First-principles data

With PBE, we obtain for a neutral bismuth antisite on the iron site in rhombohedral bismuth ferrite (30-atom cell, from the pure elements) a formation energy of 2.06 eV.
With PBEsol, we obtain for a neutral germanium antisite on the silicon site (next to 1 Ge, 2 Si and 1 Sn) in GeSi8Sn3 [P31m] (36-atom cell, from the pure elements) a formation energy of -0.12 eV.
Calculations on a neutral interstitial hydrogen atom in rock-salt titanium nitride [Fm-3m] (32-atom cell, Ti-rich) with SevenNet-0 (machine-learned potential) yield a formation energy of 2.14 eV.
Calculations on a neutral Sb-on-Al antisite (next to 3 As and 1 Sb) in In4Al2As3Sb3 [P1] (24-atom cell, from the pure elements) with SevenNet-l3i5 (machine-learned potential) yield a formation energy of 1.37 eV.
Calculations on a neutral magnesium antisite on the silicon site in GeMg4Si [P4/mmm] (24-atom cell, from the pure elements) with LDA (remark: doubtful) yield a formation energy of 2.01 eV.
With RPBE, we obtain for the neutral silicon vacancy (next to 1 C) in CGe2Si3 [P3m1] (24-atom cell, from the pure elements) (remark: doubtful: it includes the strain energy of another functional's geometry) a formation energy of 0.88 eV.
Calculations on a neutral F vacancy (site 3 of 4) in Mg3CdF8 [P2/m] (24-atom cell, from the pure elements) with SevenNet-0 (machine-learned potential) yield a formation energy of 3.98 eV.
With LDA, we obtain for the neutral platinum vacancy (next to 1 Ir, 2 Ni, 1 Pt and 6 Si) in IrNi5Pt2Si8 [Pm] (32-atom cell, from the pure elements) (remark: doubtful: it includes the strain energy of another functional's geometry) a formation energy of 2.40 eV.